First-principles data

CaGeF6 (Fm-3m) by DFT (r2SCAN) -> total-energy difference E − E_R-3 6.76 meV/atom